DFT results

optB86b-vdW run on purple tungsten oxide (W18O49) (P2/m) finished: magnetic moment per atom = 0.00 μB/atom